Relaxed structures from a DFT study of Pd on Si's site at the Frank partial of interstitial type in Si (Fd-3m)

They can include metastable forms and reference structures, such as a clean host or a free molecule. Learned potentials proposed many of the starting structures, and made any amorphous part.

The defect in the dipole's cell (PdSi623), relaxed in r2SCAN:
624
Lattice="20.0514 -20.3168 -0.0005 20.2121 20.3168 -0.0013 0 0 15.3992" pbc="T T T"
Si 25.357 -12.395 0.021
Si 18.642 -9.765 0.015
Si 20.889 -9.022 0.039
Si 14.138 -6.758 0.039
Si 25.573 6.795 0.031
Si 18.801 9.021 0.04
Si 21.049 9.77 0.017
Si 14.334 12.402 0.023
Si 25.371 -10.052 0.061
Si 27.656 -9.524 0.107
Si 27.651 -7.142 0.126
Si 20.909 -6.674 0.081
Si 29.914 -6.559 0.138
Si 23.184 -5.997 0.105
Si 16.372 -5.892 0.066
Si 23.218 -3.63 0.149
Si 16.384 -3.514 0.119
Si 11.799 -2.808 0.119
Si 18.661 -2.737 0.133
Si 21.048 2.746 0.134
Pd 28.082 2.712 0.104
Si 23.331 3.527 0.128
Si 16.458 3.605 0.144
Si 23.342 5.909 0.066
Si 16.499 5.981 0.103
Si 9.778 6.561 0.134
Si 18.779 6.669 0.081
Si 12.043 7.143 0.123
Si 12.038 9.525 0.107
Si 14.322 10.058 0.061
Si 29.926 -4.162 0.188
Si 25.495 -2.948 0.183
Si 18.711 -0.365 0.197
Si 20.987 0.375 0.201
Si 14.17 2.896 0.17
Si 9.759 4.165 0.177
Si 25.479 -0.558 0.316
Si 14.176 0.475 0.282
Si 11.914 -0.292 0.425
Si 27.664 0.264 0.537
Si 8.298 -1.336 1.47
Si 31.349 1.367 1.461
Si 6.01 -1.134 1.594
Si 33.712 -1.106 1.649
Si 33.641 1.157 1.593
Si 19.739 -19.147 1.746
Si 35.825 -1.937 1.734
Si 5.951 1.128 1.652
Si 3.84 1.955 1.735
Si 37.803 1.979 1.727
Si 22.083 18.349 1.728
Si 19.935 19.158 1.746
Si 17.551 -15.996 1.829
Si 19.748 -15.206 1.85
Si 6.384 -4.763 1.837
Si 8.503 -3.631 1.837
Si 31.082 3.671 1.756
Si 33.251 4.784 1.801
Si 22.128 16.007 1.832
Si 24.116 -16.062 1.867
Si 26.442 -13.253 1.945
Si 13.073 -13.205 1.854
Si 19.75 -12.876 1.893
Si 15.26 -12.232 1.88
Si 21.985 -12.149 1.918
Si 15.269 -9.873 1.92
Si 10.81 -9.566 1.883
Si 17.498 -9.021 1.944
Si 10.855 -7.188 1.883
Si 33.323 -4.728 1.899
Si 35.617 -4.24 1.868
Si 26.776 3.515 1.943
Si 6.361 4.739 1.898
Si 26.754 5.989 1.916
Si 28.848 7.218 1.864
Si 22.199 9.029 1.944
Si 28.887 9.598 1.881
Si 24.426 9.888 1.918
Si 17.704 12.155 1.919
Si 24.433 12.246 1.883
Si 19.939 12.883 1.895
Si 26.613 13.228 1.861
Si 13.249 13.262 1.948
Si 19.933 15.215 1.852
Si 28.74 -10.442 2.036
Si 22.005 -9.815 1.961
Si 24.281 -9.192 1.989
Si 30.998 -7.494 2.048
Si 24.3 -6.831 2.028
Si 17.514 -6.659 1.988
Si 12.977 -6.027 1.968
Si 19.775 -5.889 2.01
Si 12.967 -3.591 2.034
Si 24.493 2.71 2.038
Si 19.923 5.892 2.008
Si 22.187 6.666 1.985
Si 15.391 6.828 2.025
Si 8.695 7.495 2.044
Si 15.411 9.192 1.988
Si 17.686 9.819 1.962
Si 10.955 10.443 2.036
Si 26.581 -6.219 2.059
Si 26.613 -3.818 2.099
Si 19.805 -3.525 2.056
Si 22.091 -2.802 2.077
Si 15.228 -2.734 2.051
Si 22.105 -0.425 2.141
Si 17.571 0.422 2.129
Si 17.602 2.799 2.072
Si 10.795 3.158 2.137
Si 19.893 3.528 2.054
Si 13.074 3.802 2.086
Si 13.111 6.209 2.051
Si 28.894 -3.187 2.163
Si 15.304 -0.339 2.18
Si 24.368 0.315 2.192
Si 28.783 -0.77 2.445
Si 10.878 0.72 2.425
Si 8.825 -0.067 3.333
Si 30.831 0.081 3.321
Si 5.032 -1.924 3.541
Si 34.633 1.941 3.534
Si 32.515 -1.58 3.57
Si 2.876 -1.158 3.643
Si 36.791 1.173 3.639
Si 7.152 1.598 3.572
Si 20.753 -18.344 3.675
Si 16.439 -15.23 3.749
Si 36.832 -1.14 3.657
Si 2.84 1.155 3.66
Si 34.471 4.232 3.722
Si 18.919 18.356 3.674
Si 20.827 -16.002 3.769
Si 23.044 -15.265 3.794
Si 23.076 -12.952 3.84
Si 16.425 -12.908 3.8
Si 18.639 -12.102 3.821
Si 11.954 -10.229 3.808
Si 14.114 -9.163 3.848
Si 9.707 -6.536 3.798
Si 5.179 -4.213 3.752
Si 9.726 -4.146 3.785
Si 32.239 -3.87 3.822
Si 7.446 3.882 3.819
Si 29.953 4.165 3.764
Si 29.984 6.559 3.785
Si 32.118 7.723 3.784
Si 25.595 9.157 3.83
Si 27.742 10.252 3.806
Si 21.051 12.11 3.823
Si 27.784 12.618 3.789
Si 23.263 12.919 3.803
Si 16.613 12.961 3.841
Si 23.225 15.242 3.762
Si 16.638 15.275 3.795
Si 18.855 16.013 3.772
Si 25.356 -12.396 3.871
Si 25.371 -10.054 3.912
Si 18.645 -9.761 3.865
Si 20.894 -9.014 3.889
Si 14.132 -6.771 3.889
Si 20.918 -6.663 3.932
Si 16.366 -5.899 3.917
Si 27.907 2.789 3.943
Si 23.344 5.898 3.905
Si 18.78 6.668 3.93
Si 25.587 6.747 3.859
Si 18.801 9.02 3.889
Si 21.05 9.768 3.865
Si 14.323 10.057 3.912
Si 14.334 12.401 3.873
Si 27.656 -9.527 3.959
Si 27.652 -7.147 3.979
Si 29.918 -6.571 3.995
Si 23.197 -5.978 3.956
Si 29.933 -4.18 4.047
Si 23.238 -3.602 3.999
Si 16.379 -3.519 3.97
Si 25.525 -2.898 4.03
Si 11.799 -2.809 3.969
Si 18.656 -2.741 3.984
Si 21.05 2.742 3.978
Si 14.17 2.896 4.021
Si 23.338 3.518 3.966
Si 16.458 3.605 3.994
Si 9.76 4.165 4.028
Si 16.5 5.981 3.953
Si 9.779 6.561 3.984
Si 12.043 7.143 3.973
Si 12.039 9.525 3.958
Si 25.512 -0.476 4.145
Si 18.703 -0.368 4.051
Si 20.977 0.371 4.055
Si 14.175 0.475 4.132
Si 11.914 -0.293 4.276
Si 27.78 0.273 4.296
Si 8.298 -1.336 5.319
Si 31.371 1.345 5.314
Si 6.01 -1.133 5.443
Si 33.661 1.149 5.441
Si 33.724 -1.113 5.497
Si 5.95 1.128 5.502
Si 19.737 -19.147 5.594
Si 35.835 -1.944 5.584
Si 3.839 1.955 5.585
Si 37.801 1.979 5.574
Si 22.081 18.349 5.577
Si 19.933 19.158 5.594
Si 24.116 -16.062 5.716
Si 17.544 -15.995 5.669
Si 19.743 -15.205 5.694
Si 13.077 -13.207 5.704
Si 19.751 -12.874 5.742
Si 15.26 -12.231 5.729
Si 10.808 -9.571 5.733
Si 10.855 -7.192 5.732
Si 6.384 -4.765 5.685
Si 33.325 -4.729 5.749
Si 35.621 -4.245 5.719
Si 8.502 -3.631 5.686
Si 31.18 3.646 5.664
Si 6.361 4.738 5.747
Si 33.296 4.783 5.673
Si 28.842 7.213 5.723
Si 28.887 9.593 5.73
Si 24.436 12.235 5.725
Si 19.939 12.882 5.744
Si 26.613 13.225 5.708
Si 19.933 15.214 5.701
Si 22.127 16.008 5.68
Si 26.442 -13.254 5.795
Si 21.986 -12.147 5.767
Si 15.271 -9.874 5.769
Si 22.008 -9.812 5.811
Si 24.284 -9.186 5.838
Si 17.499 -9.019 5.794
Si 17.517 -6.657 5.838
Si 12.976 -6.029 5.817
Si 26.728 6.034 5.805
Si 22.191 6.66 5.831
Si 22.202 9.023 5.79
Si 15.411 9.191 5.839
Si 17.687 9.819 5.812
Si 24.433 9.871 5.758
Si 17.704 12.155 5.769
Si 13.25 13.261 5.798
Si 28.741 -10.443 5.887
Si 31.001 -7.499 5.903
Si 24.305 -6.823 5.877
Si 26.586 -6.207 5.906
Si 19.779 -5.884 5.86
Si 26.62 -3.799 5.946
Si 12.966 -3.592 5.884
Si 19.81 -3.52 5.904
Si 22.098 -2.792 5.926
Si 15.226 -2.735 5.902
Si 24.474 2.738 5.909
Si 17.605 2.798 5.921
Si 19.898 3.527 5.903
Si 26.728 3.597 5.874
Si 13.076 3.802 5.938
Si 19.926 5.89 5.856
Si 13.112 6.209 5.901
Si 15.393 6.827 5.875
Si 8.695 7.495 5.895
Si 10.956 10.44 5.889
Si 28.899 -3.159 6.002
Si 22.122 -0.415 5.986
Si 15.302 -0.339 6.031
Si 24.389 0.342 6.042
Si 17.569 0.422 5.982
Si 10.796 3.158 5.988
Si 28.811 -0.723 6.298
Si 10.878 0.72 6.275
Si 8.825 -0.066 7.181
Si 30.861 0.081 7.188
Si 5.03 -1.923 7.389
Si 32.533 -1.584 7.423
Si 7.151 1.597 7.421
Si 34.642 1.939 7.388
Si 20.75 -18.344 7.524
Si 2.874 -1.158 7.493
Si 36.835 -1.143 7.508
Si 2.837 1.155 7.509
Si 36.797 1.171 7.49
Si 18.922 18.354 7.525
Si 20.823 -16.002 7.615
Si 23.042 -15.264 7.642
Si 16.462 -15.228 7.605
Si 16.43 -12.906 7.649
Si 9.706 -6.535 7.646
Si 5.178 -4.212 7.599
Si 9.726 -4.145 7.634
Si 29.966 4.168 7.617
Si 34.507 4.231 7.586
Si 29.99 6.56 7.638
Si 32.123 7.724 7.633
Si 27.784 12.618 7.637
Si 23.265 12.914 7.646
Si 23.225 15.238 7.607
Si 16.64 15.273 7.647
Si 18.856 16.011 7.622
Si 23.078 -12.951 7.689
Si 25.357 -12.394 7.72
Si 18.642 -12.099 7.67
Si 11.955 -10.228 7.658
Si 18.649 -9.759 7.715
Si 14.116 -9.162 7.697
Si 20.897 -9.011 7.739
Si 14.134 -6.77 7.738
Si 32.243 -3.87 7.672
Si 7.445 3.881 7.669
Si 25.571 6.781 7.729
Si 18.803 9.018 7.739
Si 25.586 9.176 7.693
Si 21.053 9.765 7.714
Si 27.742 10.254 7.655
Si 21.052 12.107 7.672
Si 14.335 12.402 7.724
Si 16.614 12.959 7.692
Si 25.372 -10.051 7.761
Si 27.657 -9.521 7.807
Si 27.653 -7.139 7.827
Si 20.921 -6.66 7.781
Si 29.917 -6.557 7.842
Si 23.2 -5.972 7.805
Si 16.368 -5.898 7.766
Si 23.243 -3.596 7.848
Si 16.382 -3.517 7.819
Si 11.799 -2.809 7.818
Si 18.66 -2.738 7.833
Si 21.047 2.748 7.837
Si 27.904 2.819 7.829
Si 23.326 3.528 7.831
Si 16.466 3.605 7.847
Si 23.337 5.908 7.766
Si 16.502 5.98 7.803
Si 9.779 6.56 7.834
Si 18.784 6.666 7.78
Si 12.044 7.142 7.824
Si 12.039 9.523 7.809
Si 14.323 10.058 7.762
Si 29.933 -4.159 7.893
Si 25.529 -2.889 7.88
Si 18.711 -0.366 7.899
Si 20.988 0.376 7.903
Si 14.175 2.896 7.872
Si 9.759 4.164 7.878
Si 25.52 -0.466 7.996
Si 14.176 0.475 7.983
Si 11.914 -0.292 8.126
Si 27.779 0.301 8.147
Si 8.297 -1.334 9.168
Si 31.382 1.353 9.176
Si 6.009 -1.134 9.293
Si 33.67 1.15 9.296
Si 19.738 -19.148 9.446
Si 35.839 -1.944 9.436
Si 33.729 -1.112 9.354
Si 5.949 1.127 9.351
Si 3.838 1.955 9.435
Si 37.803 1.978 9.427
Si 22.083 18.347 9.427
Si 19.935 19.157 9.446
Si 17.558 -15.996 9.525
Si 19.753 -15.204 9.547
Si 6.382 -4.76 9.533
Si 8.501 -3.629 9.534
Si 31.198 3.654 9.513
Si 33.311 4.788 9.521
Si 22.129 16.004 9.528
Si 24.113 -16.062 9.565
Si 26.442 -13.253 9.644
Si 13.084 -13.202 9.553
Si 19.754 -12.873 9.591
Si 15.266 -12.227 9.577
Si 21.988 -12.145 9.616
Si 15.275 -9.87 9.618
Si 10.811 -9.566 9.581
Si 17.503 -9.016 9.642
Si 10.856 -7.188 9.58
Si 33.324 -4.728 9.602
Si 35.62 -4.245 9.569
Si 6.359 4.739 9.596
Si 28.846 7.222 9.573
Si 22.2 9.028 9.645
Si 28.889 9.601 9.578
Si 24.424 9.891 9.613
Si 17.705 12.154 9.619
Si 24.431 12.249 9.578
Si 19.94 12.881 9.594
Si 26.61 13.233 9.554
Si 13.249 13.262 9.648
Si 19.934 15.213 9.55
Si 28.74 -10.442 9.735
Si 22.01 -9.81 9.66
Si 24.285 -9.183 9.688
Si 24.307 -6.82 9.726
Si 17.519 -6.654 9.687
Si 12.978 -6.027 9.666
Si 19.781 -5.881 9.709
Si 12.967 -3.59 9.733
Si 19.926 5.892 9.711
Si 26.729 6.053 9.664
Si 22.189 6.664 9.69
Si 15.393 6.828 9.724
Si 8.695 7.496 9.743
Si 15.412 9.191 9.688
Si 17.688 9.818 9.661
Si 10.955 10.446 9.737
Si 30.998 -7.491 9.751
Si 26.587 -6.201 9.755
Si 26.622 -3.792 9.796
Si 19.814 -3.517 9.754
Si 22.102 -2.787 9.776
Si 15.228 -2.733 9.751
Si 22.129 -0.41 9.836
Si 17.575 0.423 9.832
Si 24.487 2.748 9.768
Si 17.613 2.799 9.779
Si 10.795 3.158 9.837
Si 19.91 3.529 9.767
Si 26.74 3.618 9.761
Si 13.075 3.801 9.786
Si 13.112 6.208 9.751
Si 28.899 -3.144 9.854
Si 15.307 -0.337 9.88
Si 24.396 0.35 9.896
Si 10.877 0.721 10.125
Si 28.807 -0.704 10.156
Si 8.825 -0.066 11.031
Si 30.857 0.094 11.048
Si 5.032 -1.924 11.24
Si 34.64 1.94 11.246
Si 32.527 -1.578 11.274
Si 2.876 -1.159 11.342
Si 36.796 1.171 11.343
Si 7.151 1.597 11.271
Si 20.752 -18.344 11.375
Si 36.835 -1.143 11.362
Si 2.839 1.154 11.359
Si 34.511 4.233 11.438
Si 18.922 18.354 11.376
Si 20.826 -16.002 11.469
Si 23.044 -15.264 11.494
Si 16.467 -15.226 11.456
Si 23.077 -12.951 11.539
Si 16.434 -12.904 11.497
Si 18.646 -12.098 11.519
Si 11.959 -10.22 11.506
Si 14.12 -9.158 11.545
Si 9.707 -6.528 11.493
Si 5.18 -4.213 11.451
Si 9.726 -4.141 11.482
Si 32.238 -3.866 11.523
Si 7.445 3.882 11.518
Si 29.987 4.183 11.46
Si 29.998 6.576 11.488
Si 32.13 7.734 11.479
Si 25.583 9.196 11.542
Si 27.739 10.273 11.497
Si 21.052 12.111 11.523
Si 27.782 12.632 11.482
Si 23.264 12.92 11.502
Si 16.614 12.96 11.541
Si 23.225 15.242 11.461
Si 16.64 15.274 11.497
Si 18.857 16.011 11.471
Si 25.357 -12.394 11.57
Si 25.372 -10.051 11.61
Si 18.65 -9.758 11.564
Si 20.898 -9.01 11.588
Si 14.135 -6.766 11.587
Si 20.922 -6.659 11.63
Si 16.37 -5.895 11.615
Si 23.346 5.912 11.623
Si 18.78 6.669 11.631
Si 25.57 6.806 11.577
Si 18.801 9.02 11.59
Si 21.05 9.77 11.566
Si 14.323 10.058 11.611
Si 14.334 12.402 11.573
Si 27.657 -9.522 11.656
Si 27.653 -7.14 11.675
Si 29.915 -6.551 11.691
Si 23.201 -5.971 11.655
Si 29.926 -4.151 11.747
Si 23.244 -3.595 11.698
Si 16.384 -3.515 11.668
Si 25.529 -2.886 11.731
Si 11.799 -2.807 11.667
Si 18.662 -2.736 11.682
Si 18.717 -0.363 11.749
Si 21.077 2.751 11.703
Si 27.936 2.836 11.716
Si 14.17 2.896 11.72
Si 23.377 3.532 11.709
Si 16.459 3.605 11.694
Si 9.758 4.165 11.727
Si 16.5 5.981 11.653
Si 9.778 6.561 11.683
Si 12.043 7.143 11.672
Si 12.039 9.525 11.657
Si 20.997 0.378 11.757
Si 14.176 0.475 11.831
Si 25.521 -0.461 11.851
Si 11.914 -0.292 11.974
Si 27.776 0.311 12.016
Si 8.297 -1.335 13.019
Si 31.366 1.37 13.041
Si 6.01 -1.134 13.143
Si 33.655 1.155 13.149
Si 33.72 -1.108 13.206
Si 5.95 1.127 13.201
Si 19.739 -19.147 13.296
Si 35.831 -1.941 13.287
Si 3.839 1.955 13.284
Si 37.803 1.979 13.278
Si 22.083 18.349 13.278
Si 19.935 19.158 13.296
Si 24.115 -16.062 13.416
Si 17.553 -15.996 13.379
Si 19.749 -15.205 13.399
Si 13.091 -13.194 13.398
Si 19.751 -12.875 13.442
Si 15.272 -12.224 13.425
Si 10.815 -9.551 13.428
Si 10.857 -7.178 13.428
Si 6.384 -4.762 13.386
Si 33.323 -4.727 13.45
Si 35.619 -4.242 13.418
Si 8.503 -3.63 13.386
Si 31.188 3.683 13.373
Si 6.361 4.739 13.447
Si 33.315 4.797 13.371
Si 28.852 7.27 13.412
Si 28.889 9.634 13.418
Si 24.432 12.249 13.431
Si 19.939 12.883 13.445
Si 26.614 13.229 13.409
Si 19.934 15.215 13.401
Si 22.128 16.007 13.381
Si 26.442 -13.253 13.494
Si 21.986 -12.148 13.467
Si 15.276 -9.867 13.467
Si 22.007 -9.813 13.51
Si 24.284 -9.187 13.537
Si 17.503 -9.015 13.492
Si 17.519 -6.653 13.536
Si 12.98 -6.022 13.515
Si 26.745 6.096 13.502
Si 22.187 6.669 13.539
Si 22.199 9.031 13.494
Si 15.411 9.192 13.538
Si 17.686 9.82 13.512
Si 24.426 9.892 13.468
Si 17.704 12.156 13.47
Si 13.249 13.263 13.497
Si 28.74 -10.441 13.584
Si 30.998 -7.492 13.597
Si 24.303 -6.825 13.576
Si 26.585 -6.209 13.603
Si 19.781 -5.881 13.558
Si 26.617 -3.804 13.645
Si 12.968 -3.588 13.582
Si 19.815 -3.516 13.603
Si 22.103 -2.787 13.626
Si 15.229 -2.732 13.6
Si 17.604 2.799 13.622
Si 19.896 3.529 13.606
Si 13.074 3.802 13.635
Si 19.924 5.893 13.559
Si 13.111 6.209 13.6
Si 15.391 6.828 13.574
Si 8.695 7.496 13.593
Si 10.955 10.444 13.585
Si 28.887 -3.134 13.708
Si 22.14 -0.406 13.688
Si 15.306 -0.337 13.729
Si 17.573 0.423 13.679
Si 24.572 2.755 13.665
Si 10.794 3.158 13.686
Si 26.869 3.697 13.683
Si 24.415 0.346 13.765
Si 10.877 0.72 13.975
Si 28.747 -0.682 14.054
Si 8.825 -0.066 14.882
Si 30.825 0.089 14.893
Si 5.032 -1.924 15.091
Si 32.509 -1.579 15.121
Si 7.152 1.597 15.121
Si 34.638 1.941 15.094
Si 20.753 -18.344 15.225
Si 2.876 -1.158 15.193
Si 36.834 -1.141 15.21
Si 2.84 1.155 15.209
Si 36.794 1.172 15.192
Si 29.891 4.328 15.233
Si 18.921 18.355 15.226
Si 20.826 -16.002 15.32
Si 23.044 -15.265 15.344
Si 16.455 -15.229 15.31
Si 9.709 -6.533 15.347
Si 5.18 -4.213 15.302
Si 9.727 -4.144 15.334
Si 34.495 4.232 15.293
Si 30.035 6.656 15.319
Si 32.158 7.775 15.325
Si 27.786 12.624 15.339
Si 23.225 15.242 15.312
Si 16.638 15.276 15.347
Si 18.855 16.012 15.322
Si 23.076 -12.951 15.389
Si 16.425 -12.908 15.35
Si 18.638 -12.104 15.371
Si 11.97 -10.193 15.355
Si 14.127 -9.145 15.395
Si 32.237 -3.868 15.371
Si 7.445 3.882 15.368
Si 25.586 9.187 15.396
Si 27.744 10.261 15.356
Si 21.051 12.111 15.374
Si 23.264 12.92 15.354
Si 16.613 12.961 15.392
